Relaxed structures from a DFT study of an In vacancy near the interface of pseudomorphic In0.5Ga0.5As on InP(001)

They can include metastable forms and reference structures, such as a clean host or a free molecule. Learned potentials proposed many of the starting structures, and made any amorphous part.

A periodic cell (As56Ga24In71P40, charge +3), relaxed in r2SCAN:
191
Lattice="11.8138 0 0 0 11.8138 0 0 0 35.5036" pbc="T T T"
As 4.373 1.572 0.755
As 10.28 1.573 0.754
As 1.535 4.335 0.756
As 7.442 4.336 0.756
As 4.373 7.479 0.754
As 10.28 7.48 0.754
As 1.535 10.242 0.756
As 7.442 10.242 0.756
In 0.002 0.001 2.194
In 5.909 0.001 2.194
Ga 2.955 2.952 2.24
Ga 8.862 2.952 2.24
In 0.002 5.909 2.194
In 5.908 5.908 2.195
Ga 2.956 8.859 2.24
Ga 8.863 8.86 2.239
As 1.604 1.459 3.687
As 7.51 1.458 3.687
As 4.308 4.454 3.685
As 10.215 4.455 3.685
As 1.604 7.365 3.687
As 7.51 7.366 3.687
As 4.309 10.362 3.685
As 10.215 10.361 3.683
In 0.004 2.958 5.143
In 5.91 2.956 5.143
In 0.002 8.864 5.142
In 5.911 8.864 5.144
Ga 2.956 0.001 5.178
Ga 2.957 5.907 5.178
Ga 8.863 5.908 5.177
Ga 8.864 11.813 5.176
As 4.32 1.488 6.628
As 10.228 1.486 6.624
As 1.592 4.431 6.631
As 7.496 4.433 6.629
As 4.322 7.393 6.626
As 10.227 7.395 6.628
As 1.591 10.339 6.628
As 7.5 10.339 6.632
In 0.001 0.005 8.108
In 5.909 0.004 8.109
Ga 2.956 2.956 8.103
Ga 8.863 2.954 8.096
In 0 5.912 8.108
In 5.91 5.913 8.111
Ga 2.955 8.862 8.097
Ga 8.863 8.862 8.106
As 1.596 1.488 9.574
As 7.505 1.49 9.569
As 4.312 4.435 9.572
As 10.216 4.433 9.565
As 1.597 7.397 9.569
As 7.501 7.396 9.576
As 4.311 10.338 9.565
As 10.224 10.344 9.574
Ga 2.956 -0.001 11.039
Ga 8.857 0.005 11.041
Ga 2.948 5.911 11.039
Ga 8.86 5.908 11.041
In 5.909 2.959 11.05
In 11.808 2.958 11.051
In 0.007 8.866 11.056
In 5.899 8.865 11.055
As 4.319 1.47 12.506
As 10.22 1.48 12.515
As 7.494 4.449 12.516
As 1.581 4.453 12.51
As 4.301 7.382 12.516
As 10.225 7.379 12.501
As 1.601 10.357 12.52
As 7.492 10.356 12.504
Ga 2.947 2.955 13.949
In 0.003 0.007 14.009
In 5.905 0 14.01
Ga 8.853 2.96 13.981
In 5.89 5.908 14.008
In 11.805 5.918 14.014
Ga 2.951 8.863 13.991
Ga 8.858 8.864 13.951
As 1.609 1.51 15.439
As 4.287 4.409 15.44
As 7.504 7.412 15.42
As 10.207 10.323 15.418
As 7.501 1.497 15.455
As 10.209 4.43 15.459
As 1.563 7.432 15.473
As 4.338 10.303 15.47
In 5.897 2.96 16.942
In 11.808 2.953 16.942
Ga 2.942 5.929 16.888
Ga 8.855 5.954 16.924
Ga 2.954 11.798 16.888
Ga 8.838 11.772 16.914
In 5.985 8.867 17.008
In 11.724 8.861 17.001
As 10.285 1.369 18.335
As 7.424 4.542 18.346
As 1.496 4.567 18.349
As 1.508 10.448 18.345
As 4.403 1.342 18.351
As 4.398 7.274 18.351
As 10.056 7.462 18.474
As 7.676 10.261 18.469
In 2.949 2.954 19.91
In 8.857 2.95 19.893
In 2.948 8.857 19.89
In 11.709 5.988 19.964
In 5.999 11.719 19.955
In 11.745 11.759 20.028
In 5.976 5.969 20.053
P 7.576 7.539 21.195
P 10.171 10.194 21.209
P 1.47 1.484 21.374
P 7.384 1.489 21.384
P 4.434 4.414 21.374
P 10.327 4.408 21.39
P 1.449 7.419 21.38
P 4.459 10.285 21.379
In 2.943 5.907 22.844
In 8.787 5.959 22.779
In 6.005 8.779 22.79
In 11.712 8.903 22.8
In 8.903 11.749 22.785
In 2.959 11.793 22.835
In 5.896 2.945 22.882
In 11.812 2.946 22.878
P 4.42 1.455 24.324
P 10.327 1.45 24.305
P 1.478 4.433 24.326
P 7.388 4.436 24.307
P 4.449 7.376 24.29
P 10.316 7.371 24.296
P 1.45 10.328 24.285
P 7.393 10.327 24.294
In 2.949 2.943 25.805
In 8.855 2.942 25.781
In 5.902 5.896 25.791
In 11.797 5.913 25.786
In 2.949 8.846 25.759
In 8.857 8.852 25.784
In 5.914 11.787 25.784
In 11.81 11.801 25.79
P 1.468 1.466 27.271
P 7.38 1.466 27.26
P 4.429 4.424 27.271
P 10.332 4.423 27.261
P 1.475 7.38 27.257
P 7.377 7.377 27.265
P 4.419 10.326 27.253
P 10.334 10.329 27.267
In 5.907 2.941 28.746
In 11.806 2.948 28.746
In 2.947 5.902 28.747
In 8.853 5.899 28.744
In 0.001 8.854 28.741
In 5.897 8.85 28.739
In 2.952 11.801 28.746
In 8.86 11.805 28.747
P 4.421 1.478 30.224
P 10.326 1.48 30.227
P 1.476 4.418 30.224
P 7.386 4.416 30.226
P 4.419 7.388 30.226
P 10.329 7.386 30.221
P 1.479 10.323 30.227
P 7.381 10.324 30.22
In 2.951 2.948 31.723
In 8.858 2.949 31.728
In 5.904 5.902 31.683
In 11.81 5.903 31.684
In 2.951 8.856 31.727
In 8.857 8.854 31.718
In 5.905 11.808 31.684
In 11.813 11.809 31.683
P 1.468 1.451 33.189
P 7.374 1.45 33.19
P 4.434 4.451 33.187
P 10.341 4.453 33.189
P 1.467 7.358 33.19
P 7.375 7.358 33.187
P 4.435 10.359 33.189
P 10.34 10.358 33.185
In 0 2.953 34.642
In 5.905 2.953 34.643
In 5.907 8.859 34.642
In 11.812 8.859 34.642
In 2.953 5.904 34.695
In 8.86 5.905 34.695
In 2.953 11.812 34.696
In 8.861 11.81 34.695

A periodic cell (As56Ga24In71P40, charge +2, net moment 1 μB), relaxed in r2SCAN:
191
Lattice="11.8138 0 0 0 11.8138 0 0 0 35.5036" pbc="T T T"
As 4.357 1.572 0.759
As 10.263 1.571 0.756
As 1.518 4.335 0.758
As 7.425 4.337 0.757
As 4.358 7.478 0.757
As 10.264 7.479 0.76
As 1.517 10.243 0.757
As 7.425 10.242 0.758
In 5.895 0.007 2.197
In 11.802 0.008 2.197
Ga 2.94 2.962 2.24
Ga 8.848 2.963 2.238
In 5.896 5.916 2.199
In 11.802 5.913 2.197
Ga 2.941 8.869 2.238
Ga 8.847 8.87 2.24
As 1.581 1.476 3.688
As 7.488 1.476 3.685
As 4.283 4.471 3.688
As 10.191 4.471 3.688
As 1.581 7.382 3.686
As 7.487 7.386 3.691
As 4.284 10.377 3.688
As 10.19 10.378 3.688
In 5.89 2.979 5.138
In 11.797 2.981 5.144
In 5.889 8.89 5.147
In 11.795 8.885 5.139
Ga 2.936 0.027 5.176
Ga 8.842 0.029 5.176
Ga 2.935 5.934 5.177
Ga 8.843 5.935 5.178
As 4.293 1.521 6.628
As 10.197 1.522 6.63
As 1.562 4.466 6.633
As 7.468 4.463 6.625
As 4.289 7.427 6.63
As 10.199 7.429 6.633
As 1.561 10.369 6.625
As 7.468 10.38 6.635
In 11.791 0.042 8.1
In 5.885 0.057 8.116
Ga 2.934 3 8.099
Ga 8.835 3.003 8.098
In 5.884 5.95 8.101
In 11.793 5.955 8.112
Ga 2.924 8.905 8.099
Ga 8.835 8.911 8.101
As 1.565 1.532 9.563
As 7.465 1.559 9.585
As 4.282 4.487 9.574
As 10.181 4.487 9.572
As 1.563 7.447 9.582
As 7.467 7.445 9.566
As 4.278 10.387 9.566
As 10.189 10.395 9.575
Ga 2.926 0.06 11.028
Ga 8.828 0.072 11.031
In 11.791 3.016 11.033
Ga 2.932 5.972 11.044
Ga 8.829 5.98 11.033
In 5.865 8.912 11.046
In 5.886 3.05 11.075
In 11.777 8.922 11.059
As 4.287 1.532 12.495
As 10.182 1.556 12.507
As 1.553 4.511 12.501
As 7.437 4.595 12.548
As 4.28 7.442 12.537
As 10.178 7.437 12.526
As 1.572 10.405 12.514
As 7.464 10.408 12.491
Ga 2.928 3.028 13.93
Ga 8.837 3.102 13.922
In 5.843 0.02 13.971
In 11.798 0.082 13.962
In 11.786 5.974 14.003
Ga 2.926 8.923 13.997
Ga 8.772 8.901 13.958
In 5.89 6.086 14.119
As 1.551 1.594 15.41
As 7.435 1.618 15.353
As 4.281 4.468 15.428
As 10.205 10.321 15.413
As 10.156 4.536 15.478
As 1.544 7.468 15.478
As 4.302 10.356 15.477
As 7.411 7.674 15.632
Ga 9.113 0.34 16.518
Ga 2.927 0.086 16.806
In 5.856 3.017 16.947
In 11.791 3.051 16.914
Ga 2.955 5.972 16.876
Ga 8.774 6.049 16.918
In 11.783 8.924 17.017
In 5.971 9.319 17.323
As 4.377 1.359 18.316
As 10.28 1.387 18.336
As 7.449 4.543 18.347
As 4.421 7.358 18.305
As 1.601 10.446 18.341
As 1.54 4.567 18.353
As 10.203 7.382 18.521
In 5.947 11.394 19.53
In 2.949 2.918 19.886
In 8.783 2.891 19.898
In 5.915 5.949 19.916
In 2.946 8.784 19.919
As 8.762 8.904 19.924
In 11.784 11.705 19.911
In 11.792 5.86 20.011
P 7.298 1.231 21.152
P 7.546 7.423 21.347
P 10.285 10.098 21.33
P 4.472 10.261 21.325
P 1.444 1.421 21.353
P 10.33 4.299 21.377
P 4.481 4.374 21.351
P 1.488 7.325 21.415
In 5.926 2.781 22.748
In 5.943 8.841 22.845
In 8.806 11.722 22.76
In 2.978 11.752 22.796
In 0.007 2.869 22.888
In 2.99 5.822 22.857
In 8.915 5.816 22.864
In 0.013 8.742 22.914
P 7.374 4.316 24.238
P 4.433 1.406 24.291
P 10.308 1.358 24.265
P 1.486 4.369 24.322
P 4.477 7.32 24.288
P 1.49 10.289 24.29
P 7.399 10.292 24.332
P 10.333 7.3 24.365
In 2.967 2.888 25.796
In 8.859 2.874 25.763
In 0.02 5.833 25.832
In 5.927 5.811 25.767
In 2.977 8.802 25.774
In 8.857 8.804 25.826
In 11.811 11.746 25.785
In 5.905 11.764 25.803
P 1.47 1.418 27.254
P 7.383 1.43 27.266
P 4.437 4.376 27.261
P 10.328 4.353 27.256
P 1.496 7.338 27.263
P 7.375 7.305 27.259
P 4.429 10.285 27.264
P 10.343 10.286 27.276
In 0.001 2.898 28.749
In 8.864 5.848 28.75
In 5.906 8.802 28.743
In 5.912 2.909 28.755
In 2.966 5.86 28.753
In 0.013 8.812 28.753
In 2.95 11.765 28.75
In 8.862 11.771 28.755
P 4.418 1.446 30.222
P 10.327 1.446 30.231
P 1.478 4.383 30.218
P 7.385 4.383 30.232
P 10.33 7.348 30.218
P 4.422 7.353 30.232
P 1.479 10.291 30.232
P 7.382 10.285 30.217
In 2.951 2.922 31.727
In 8.859 2.922 31.735
In 0.001 5.873 31.686
In 5.908 5.876 31.694
In 2.953 8.829 31.734
In 8.86 8.826 31.722
In 5.904 11.779 31.683
In 11.812 11.781 31.693
P 1.462 1.433 33.191
P 7.366 1.429 33.189
P 4.426 4.431 33.19
P 10.336 4.433 33.191
P 1.46 7.337 33.191
P 7.371 7.341 33.19
P 4.429 10.34 33.191
P 10.332 10.336 33.189
In 5.901 2.938 34.647
In 11.809 2.939 34.648
In 5.903 8.846 34.647
In 11.807 8.845 34.648
In 2.949 5.893 34.7
In 8.857 5.895 34.7
In 2.949 11.802 34.7
In 8.854 11.799 34.698

A periodic cell (As56Ga24In71P40, charge +3), relaxed in r2SCAN:
191
Lattice="11.8138 0 0 0 11.8138 0 0 0 35.5036" pbc="T T T"
As 4.358 1.579 0.764
As 10.265 1.577 0.763
As 1.518 4.343 0.765
As 7.424 4.344 0.763
As 4.36 7.485 0.763
As 10.265 7.486 0.764
As 7.425 10.25 0.766
As 1.516 10.251 0.764
In 5.889 0.004 2.194
In 11.795 0.003 2.195
Ga 2.937 2.957 2.232
Ga 8.843 2.955 2.23
In 5.889 5.91 2.195
In 11.796 5.91 2.193
Ga 2.937 8.864 2.231
Ga 8.844 8.862 2.232
As 1.59 1.455 3.68
As 7.497 1.453 3.68
As 4.291 4.447 3.681
As 10.198 4.445 3.678
As 1.59 7.361 3.679
As 7.497 7.361 3.681
As 4.292 10.354 3.68
As 10.199 10.351 3.682
In 5.892 2.946 5.115
In 11.8 2.948 5.114
Ga 2.938 5.901 5.148
Ga 8.846 5.896 5.146
In 5.895 8.855 5.115
In 11.801 8.853 5.116
Ga 2.941 11.808 5.147
Ga 8.846 11.805 5.148
As 4.308 1.468 6.609
As 10.216 1.467 6.604
As 1.578 4.413 6.609
As 7.486 4.411 6.607
As 4.309 7.377 6.604
As 10.217 7.37 6.606
As 1.581 10.321 6.606
As 7.487 10.318 6.612
Ga 8.849 2.931 8.047
Ga 2.949 8.848 8.048
Ga 8.854 8.836 8.048
Ga 2.942 2.938 8.051
In 5.893 5.89 8.056
In 11.802 5.889 8.065
In 5.894 11.797 8.062
In 11.806 11.802 8.057
As 1.593 1.457 9.539
As 7.497 1.457 9.537
As 4.305 4.406 9.536
As 10.211 4.393 9.537
As 1.596 7.367 9.531
As 7.496 7.358 9.534
As 4.301 10.316 9.543
As 10.219 10.307 9.529
In 5.894 2.926 10.985
In 11.809 2.924 10.989
Ga 2.946 5.884 10.969
Ga 8.841 5.86 10.967
In 5.909 8.842 10.979
In 0.018 8.853 10.98
Ga 2.95 11.798 10.986
Ga 8.852 11.773 10.959
As 10.222 7.346 12.423
As 4.316 1.443 12.478
As 10.222 1.406 12.456
As 1.591 4.413 12.462
As 7.487 4.394 12.482
As 4.317 7.355 12.458
As 1.599 10.326 12.493
As 7.488 10.329 12.471
Ga 8.868 8.814 13.832
Ga 8.831 2.85 13.87
Ga 2.95 2.932 13.891
In 5.876 5.867 13.926
In 11.798 5.89 13.887
Ga 2.998 8.857 13.9
In 0.002 11.792 13.96
In 5.902 11.793 13.954
As 10.244 4.314 15.329
As 1.608 1.488 15.411
As 4.298 4.376 15.413
As 1.622 7.343 15.367
As 7.492 7.429 15.384
As 10.153 10.261 15.419
As 7.504 1.437 15.454
As 4.343 10.292 15.453
Ga 8.572 5.591 16.483
In 0.27 9.108 16.66
Ga 2.994 0.026 16.838
Ga 2.982 5.898 16.838
In 5.907 2.936 16.896
In 11.797 2.894 16.904
Ga 8.857 11.757 16.913
In 5.933 8.839 16.973
As 10.257 1.359 18.344
As 1.493 4.547 18.287
As 7.457 4.552 18.344
As 4.348 7.287 18.339
As 4.396 1.378 18.358
As 1.569 10.489 18.394
As 7.513 10.336 18.523
In 8.861 2.942 19.883
In 2.952 2.97 19.902
In 5.948 6.002 19.939
As 8.991 8.802 19.891
In 2.978 8.873 19.905
In 5.901 0.012 20.029
In 11.744 11.796 19.975
In 0.221 5.739 20.188
P 7.468 7.622 21.315
P 1.416 1.521 21.383
P 7.344 1.573 21.405
P 10.281 4.447 21.395
P 4.444 4.486 21.367
P 1.465 7.491 21.431
P 10.15 10.274 21.36
P 4.384 10.358 21.421
In 2.904 0.054 22.89
In 8.764 0.058 22.897
In 5.864 3.019 22.919
In 11.793 2.979 22.929
In 2.97 5.942 22.901
In 8.848 6.01 22.868
In 11.724 8.889 22.924
In 5.898 8.966 22.919
P 4.396 1.515 24.345
P 10.297 1.494 24.334
P 1.466 4.476 24.34
P 7.365 4.519 24.314
P 4.441 7.431 24.331
P 1.415 10.385 24.323
P 10.303 7.411 24.388
P 7.361 10.395 24.396
In 8.829 3.008 25.822
In 2.919 8.902 25.818
In 11.779 0.037 25.857
In 5.862 0.055 25.871
In 2.929 2.989 25.854
In 11.804 5.93 25.863
In 5.89 5.95 25.857
In 8.832 8.901 25.884
P 1.449 1.51 27.3
P 7.361 1.531 27.292
P 4.411 4.468 27.297
P 10.313 4.456 27.296
P 1.465 7.421 27.292
P 7.356 7.417 27.319
P 4.389 10.369 27.294
P 10.316 10.377 27.317
In 2.922 0.03 28.8
In 8.83 0.044 28.798
In 5.883 2.99 28.798
In 11.786 2.98 28.798
In 2.934 5.939 28.797
In 8.84 5.932 28.802
In 5.87 8.896 28.797
In 11.798 8.889 28.797
P 4.403 1.512 30.249
P 1.462 4.449 30.248
P 7.363 10.361 30.248
P 10.309 1.513 30.258
P 7.37 4.449 30.258
P 4.402 7.419 30.258
P 10.316 7.416 30.251
P 1.462 10.354 30.259
In 5.882 0.025 31.721
In 11.789 0.022 31.723
In 5.886 5.931 31.723
In 11.794 5.928 31.721
In 2.931 2.977 31.759
In 8.838 2.977 31.768
In 2.931 8.883 31.768
In 8.837 8.885 31.753
P 1.452 1.472 33.206
P 7.357 1.471 33.209
P 4.417 4.472 33.206
P 10.326 4.473 33.209
P 1.452 7.377 33.21
P 7.361 7.381 33.205
P 4.418 10.38 33.21
P 10.321 10.377 33.206
In 2.932 0.015 34.717
In 8.838 0.012 34.717
In 5.885 2.969 34.663
In 11.794 2.967 34.663
In 2.933 5.92 34.718
In 8.84 5.922 34.716
In 5.888 8.876 34.662
In 11.792 8.875 34.662

A periodic cell (As56Ga24In71P40, charge +3), relaxed in r2SCAN:
191
Lattice="11.8138 0 0 0 11.8138 0 0 0 35.5036" pbc="T T T"
As 4.361 1.575 0.767
As 10.267 1.573 0.766
As 1.519 4.34 0.768
As 7.424 4.34 0.767
As 4.36 7.48 0.767
As 10.267 7.482 0.767
As 1.517 10.247 0.766
As 7.426 10.247 0.767
In 5.9 0.011 2.206
In 11.807 0.011 2.206
Ga 2.945 2.963 2.241
Ga 8.852 2.963 2.241
In 5.899 5.918 2.207
In 11.806 5.918 2.205
Ga 2.945 8.87 2.241
Ga 8.852 8.871 2.241
As 1.596 1.471 3.685
As 7.503 1.471 3.686
As 4.297 4.46 3.684
As 10.204 4.461 3.684
As 1.595 7.378 3.686
As 7.503 7.379 3.685
As 4.298 10.367 3.684
As 10.204 10.367 3.683
In 0 2.974 5.128
In 5.904 2.972 5.128
In 5.908 8.88 5.13
In 11.812 8.88 5.128
Ga 2.953 0.018 5.157
Ga 8.86 0.017 5.157
Ga 2.951 5.923 5.157
Ga 8.858 5.926 5.158
As 4.318 1.5 6.614
As 10.226 1.5 6.61
As 1.589 4.447 6.615
As 7.494 4.449 6.612
As 4.318 7.405 6.61
As 10.223 7.41 6.615
As 1.588 10.355 6.611
As 7.499 10.354 6.616
In 0.007 0.028 8.072
In 5.915 0.026 8.073
Ga 2.958 2.978 8.064
Ga 8.865 2.98 8.055
In 0.004 5.936 8.072
In 5.908 5.932 8.073
Ga 2.959 8.885 8.056
Ga 8.867 8.889 8.069
As 1.602 1.507 9.546
As 7.512 1.514 9.539
As 4.315 4.453 9.547
As 10.221 4.453 9.537
As 1.605 7.417 9.539
As 7.505 7.414 9.544
As 4.317 10.358 9.537
As 10.23 10.369 9.552
Ga 2.969 0.028 10.982
Ga 8.876 0.05 10.987
In 0.008 2.99 10.994
In 5.92 2.984 10.998
Ga 2.958 5.939 10.986
Ga 8.865 5.934 10.979
In 0.026 8.9 10.999
In 5.912 8.892 10.997
As 10.236 7.407 12.45
As 4.331 1.495 12.47
As 10.233 1.527 12.49
As 1.596 4.475 12.475
As 7.506 4.471 12.482
As 4.322 7.405 12.478
As 1.625 10.38 12.485
As 7.507 10.392 12.457
In 5.926 0.036 13.938
In 0.034 0.057 13.924
Ga 2.965 2.982 13.885
Ga 8.871 3.013 13.932
In 5.904 5.93 13.94
In 11.809 5.943 13.93
Ga 2.984 8.894 13.921
Ga 8.882 8.907 13.856
As 1.627 1.545 15.403
As 7.53 1.515 15.425
As 4.31 4.428 15.407
As 1.584 7.446 15.4
As 7.518 7.465 15.359
As 4.37 10.339 15.435
As 10.242 10.351 15.355
As 10.209 4.506 15.456
Ga 8.944 0.024 16.806
Ga 3.008 0.051 16.802
Ga 2.92 5.925 16.785
Ga 8.854 6.065 16.846
In 0.02 3.013 16.858
In 5.93 2.983 16.872
In 5.998 8.889 16.909
In 0.031 8.963 16.866
As 4.423 1.386 18.328
As 10.294 1.44 18.291
As 1.507 4.592 18.33
As 7.517 4.576 18.33
As 4.338 7.356 18.271
As 1.603 10.479 18.297
As 10.204 7.559 18.434
As 7.654 10.369 18.421
In 5.577 5.592 19.639
In 2.881 2.908 19.844
In 11.791 11.797 19.826
In 8.849 2.927 19.88
In 11.762 5.994 19.92
In 2.913 8.86 19.874
P 8.837 8.904 19.883
In 5.963 11.782 19.917
P 10.214 10.197 21.122
P 10.359 4.391 21.346
P 4.424 10.318 21.346
P 1.415 1.447 21.353
P 7.367 1.496 21.372
P 4.36 4.348 21.423
P 1.458 7.411 21.378
In 2.878 5.887 22.848
In 11.729 8.839 22.791
In 8.832 11.749 22.751
In 2.901 11.812 22.842
In 0.004 2.902 22.887
In 5.873 2.889 22.885
In 9.116 5.586 23.153
In 5.605 9.107 23.175
P 4.385 1.437 24.338
P 10.294 1.399 24.272
P 1.447 4.408 24.343
P 1.397 10.316 24.269
P 7.415 10.335 24.348
P 7.308 4.387 24.367
P 4.374 7.305 24.361
P 10.314 7.404 24.354
In 2.924 2.929 25.845
In 8.843 2.867 25.832
In 2.86 8.852 25.825
In 11.783 11.792 25.817
In 5.871 -0.001 25.857
In 5.886 5.895 25.902
In 11.808 5.878 25.863
In 8.824 8.833 25.899
P 7.353 1.448 27.31
P 1.438 1.451 27.281
P 4.397 4.404 27.304
P 10.299 4.393 27.268
P 1.442 7.367 27.309
P 7.353 7.366 27.333
P 4.383 10.309 27.265
P 10.319 10.328 27.297
In 5.879 2.94 28.809
In 11.788 2.934 28.786
In 2.931 5.889 28.81
In 8.846 5.87 28.806
In 5.858 8.857 28.803
In 11.783 8.854 28.81
In 2.923 11.799 28.786
In 8.843 11.791 28.813
P 4.394 1.465 30.246
P 1.45 4.405 30.246
P 10.306 7.372 30.25
P 10.308 1.476 30.252
P 7.365 4.404 30.258
P 4.394 7.381 30.258
P 1.461 10.319 30.252
P 7.355 10.316 30.25
In 5.887 5.901 31.729
In 11.796 5.897 31.729
In 5.884 11.809 31.729
In 11.796 11.809 31.726
In 2.93 2.944 31.764
In 8.842 2.943 31.775
In 8.835 8.848 31.765
In 2.93 8.856 31.775
P 1.451 1.449 33.209
P 7.356 1.447 33.21
P 4.413 4.447 33.203
P 10.323 4.449 33.21
P 1.449 7.354 33.21
P 7.357 7.354 33.21
P 4.415 10.357 33.21
P 10.32 10.354 33.2
In 2.939 0.002 34.727
In 5.891 2.956 34.671
In 11.8 2.955 34.673
In 2.939 5.907 34.725
In 8.846 5.908 34.727
In 5.892 8.862 34.673
In 11.796 8.863 34.669
In 8.847 11.812 34.724

A periodic cell (As56Ga24In71P40, charge +3), relaxed in r2SCAN:
191
Lattice="11.8138 0 0 0 11.8138 0 0 0 35.5036" pbc="T T T"
As 4.362 1.575 0.768
As 10.27 1.576 0.768
As 1.52 4.341 0.767
As 7.428 4.343 0.766
As 4.363 7.483 0.767
As 10.268 7.482 0.768
As 1.52 10.25 0.767
As 7.427 10.248 0.767
Ga 2.935 2.952 2.241
Ga 8.842 2.953 2.241
In 5.887 5.904 2.206
In 11.794 5.904 2.206
Ga 2.936 8.859 2.241
Ga 8.842 8.859 2.241
In 5.888 11.811 2.206
In 11.794 11.811 2.207
As 1.584 1.455 3.684
As 7.491 1.453 3.685
As 4.284 4.443 3.686
As 10.192 4.444 3.687
As 1.582 7.362 3.685
As 7.49 7.361 3.684
As 10.191 10.35 3.685
As 4.286 10.351 3.686
In 5.881 2.941 5.128
In 11.79 2.943 5.129
In 5.883 8.849 5.129
In 11.787 8.849 5.13
Ga 2.928 5.897 5.158
Ga 8.834 5.897 5.158
Ga 2.93 11.805 5.157
Ga 8.836 11.802 5.159
As 4.293 1.467 6.616
As 10.202 1.465 6.612
As 1.564 4.415 6.615
As 7.469 4.414 6.611
As 4.293 7.373 6.612
As 10.196 7.374 6.616
As 1.564 10.323 6.61
As 7.472 10.318 6.615
Ga 2.924 2.937 8.064
Ga 8.83 2.934 8.055
In 5.875 5.887 8.072
In 11.781 5.889 8.074
Ga 2.923 8.844 8.056
Ga 8.828 8.84 8.069
In 5.878 11.793 8.073
In 11.788 11.797 8.074
As 1.568 1.462 9.548
As 7.475 1.461 9.538
As 4.281 4.407 9.547
As 10.185 4.401 9.539
As 1.565 7.37 9.537
As 4.278 10.311 9.54
As 10.192 10.313 9.544
As 7.466 7.359 9.552
In 5.875 2.924 10.995
In 11.777 2.931 10.999
Ga 2.914 5.887 10.981
Ga 8.821 5.864 10.988
In 5.857 8.828 10.999
In 11.785 8.837 10.998
Ga 2.925 11.789 10.987
Ga 8.832 11.794 10.98
As 4.287 1.439 12.476
As 10.191 1.443 12.482
As 1.552 4.42 12.47
As 7.464 4.387 12.491
As 4.259 7.348 12.485
As 10.19 7.335 12.457
As 1.561 10.323 12.479
As 7.462 10.321 12.451
Ga 2.92 2.934 13.885
Ga 8.827 2.901 13.932
In 5.851 5.86 13.925
In 11.773 5.88 13.94
Ga 2.901 8.835 13.921
Ga 8.817 8.821 13.857
In 5.89 11.786 13.931
In 11.794 11.8 13.94
As 1.574 1.488 15.407
As 4.258 4.37 15.403
As 10.168 4.401 15.425
As 1.516 7.39 15.436
As 7.456 7.378 15.356
As 4.301 10.284 15.4
As 10.181 10.264 15.36
As 7.489 1.409 15.457
Ga 2.878 5.865 16.802
Ga 8.754 5.891 16.808
Ga 8.846 11.665 16.846
Ga 2.964 11.804 16.785
In 5.865 2.902 16.858
In 11.769 2.934 16.874
In 5.854 8.768 16.866
In 11.7 8.84 16.91
As 4.376 1.325 18.33
As 10.182 1.341 18.33
As 1.462 4.531 18.329
As 7.404 4.476 18.293
As 4.281 7.251 18.298
As 1.546 10.374 18.271
As 10.045 7.362 18.422
As 7.494 10.172 18.434
In 0.307 0.324 19.64
In 3.004 3.01 19.844
In 5.908 5.934 19.828
In 8.85 2.989 19.88
In 11.735 5.949 19.917
P 8.859 8.827 19.884
In 2.971 8.871 19.874
In 5.937 11.738 19.919
P 7.484 7.533 21.124
P 7.34 1.525 21.346
P 1.462 7.412 21.346
P 1.525 1.569 21.422
P 10.332 4.421 21.373
P 4.471 4.47 21.353
P 4.427 10.32 21.377
In 3.006 0.03 22.847
In 2.983 5.918 22.842
In 8.866 5.981 22.752
In 5.969 8.891 22.791
In 0.012 3.028 22.884
In 5.881 3.014 22.887
In 8.585 0.329 23.151
In 0.278 8.625 23.173
P 4.437 1.509 24.342
P 1.499 4.48 24.338
P 7.403 4.518 24.273
P 4.486 7.416 24.269
P 10.282 7.396 24.347
P 10.39 1.531 24.367
P 7.384 10.328 24.353
P 1.509 10.426 24.361
In 2.959 2.987 25.844
In 8.854 3.05 25.832
In 5.914 5.938 25.817
In 3.022 8.879 25.824
In 5.889 0.038 25.862
In 11.811 0.022 25.901
In 0.012 5.918 25.857
In 8.873 8.898 25.898
P 1.485 1.514 27.304
P 7.396 1.525 27.268
P 4.443 4.467 27.28
P 10.342 4.47 27.31
P 1.499 7.423 27.265
P 7.376 7.404 27.296
P 4.439 10.365 27.309
P 10.342 10.366 27.333
In 2.95 0.029 28.81
In 8.849 0.048 28.806
In 0.002 2.978 28.809
In 5.907 2.984 28.786
In 2.958 5.933 28.786
In 8.852 5.94 28.812
In 0.024 8.875 28.803
In 5.912 8.878 28.809
P 4.43 1.514 30.246
P 1.486 4.454 30.246
P 7.387 10.361 30.25
P 10.329 1.514 30.258
P 7.386 4.443 30.251
P 4.419 7.413 30.251
P 10.339 7.416 30.25
P 1.486 10.352 30.258
In 5.898 0.021 31.729
In 11.806 0.018 31.729
In 5.898 5.923 31.726
In 11.81 5.923 31.729
In 2.95 2.975 31.764
In 8.851 2.975 31.775
In 2.95 8.876 31.775
In 8.858 8.884 31.765
P 1.466 1.472 33.203
P 7.37 1.47 33.21
P 4.428 4.47 33.209
P 10.337 4.471 33.21
P 1.464 7.376 33.21
P 7.373 7.378 33.2
P 4.43 10.378 33.211
P 10.336 10.378 33.21
In 2.939 0.011 34.725
In 8.846 0.01 34.727
In 5.892 2.963 34.673
In 11.801 2.962 34.671
In 2.939 5.916 34.727
In 8.846 5.919 34.724
In 5.896 8.869 34.669
In 11.8 8.869 34.673
